Hf on Al's site next to Hf on Al's site in wurtzite AlN (P63mc) (charge -2) was studied in DFT-r2SCAN, where its Bader charge of Al (mean over 2 atoms 3.2 Å from the defect's centre) equals 2.38 e, its Bader charge of N (mean over 2 atoms 3.3 Å from the defect's centre) equals -2.43 e, its Bader charge of N (mean over 2 atoms 3.5 Å from the defect's centre) equals -2.31 e, its Bader charge of Al (one atom 4.0 Å from the defect's centre) equals 2.40 e and its Bader charge of Al (one atom 4.2 Å from the defect's centre) equals 2.39 e.
A surface Al atom (bonded to F and 3 O; 1.6 Å below the adsorbate-free surface's top heavy atom) beside intact adsorbed AlMe2(OiPr) on amorphous Al2O3 with 7.2 F per nm² (coverage 0.90 per nm²) was studied in r2SCAN on r2SCAN+rVV10 geometries (remark: one small patch, and a learned potential made the glass; the surface is metastable, as it has a lower form; a bond of the surface opens), where its Bader charge of Al (ground state) equals 2.49 e and its Bader charge of Al (with the core hole, counting its charge) equals 2.96 e.